First-principles data

- PtPb<sub>2</sub> in I4/mcm, no. 140, As substituting for Pb (As<sub>Pb</sub>), 1 in 16: WC (remark: doubtful: it includes the strain energy of another functional's geometry) ΔE<sub>sub</sub> 0.32 eV
- Mg2Sn2P3As in C2, Ag substituting for Mg, 1 in 12: r²SCAN+rVV10 ΔE<sub>sub</sub> 2.44 eV
- Fe<sub>4</sub>Al<sub>3</sub>B<sub>2</sub> in P4/mmm, no. 123, Co substituting for Fe (Co<sub>Fe</sub>) (14-fold site), 1 in 16: SevenNet-0 (machine-learned potential) ΔE<sub>sub</sub> -0.16 eV
- Mg<sub>3</sub>Rh<sub>3</sub>Ge in R-3m, no. 166, In substituting for Mg (In<sub>Mg</sub>), 1 in 12: PET-MAD-S 1.6 (machine-learned potential) ΔE<sub>sub</sub> 0.12 eV
- B2 CoFe, Sb substituting for Fe (Sb<sub>Fe</sub>), 1 in 16: r2SCAN ΔE<sub>sub</sub> 1.22 eV
- Mo<sub>2</sub>V<sub>2</sub>S<sub>7</sub>Se in P3m1, no. 156, Sc substituting for Mo (Sc<sub>Mo</sub>) (site 1 of 2), 1 in 6: rVV10 ΔE<sub>sub</sub> -0.09 eV
- GaAl3PAs3 in Pmm2, Zn substituting for Ga, 1 in 4: r²SCAN+D3(BJ)-ATM (remark: doubtful) ΔE<sub>sub</sub> 1.03 eV
- HfWRuC in P-6m2, no. 187, Cr substituting for W (Cr<sub>W</sub>), 1 in 8: PBEsol ΔE<sub>sub</sub> 0.42 eV
- Zr<sub>2</sub>N<sub>2</sub>Te in P6<sub>3</sub>/mmc, no. 194, As substituting for Te (As<sub>Te</sub>), 1 in 6: PBEsol ΔE<sub>sub</sub> 0.61 eV
- Rh<sub>3</sub>Zn in I4/mmm, no. 139, Hg substituting for Zn (Hg<sub>Zn</sub>), 1 in 8: HSE06 (remark: doubtful: it includes the strain energy of another functional's geometry) ΔE<sub>sub</sub> 1.53 eV
- Zr<sub>3</sub>AlCN in P-3m1, no. 164, Sn substituting for Zr (Sn<sub>Zr</sub>) (next to 3 C), 1 in 18: r2SCAN ΔE<sub>sub</sub> 3.58 eV
- Sc<sub>3</sub>SiC in Pm-3m, no. 221, Pb substituting for Si (Pb<sub>Si</sub>), 1 in 8: HSE06 ΔE<sub>sub</sub> -0.15 eV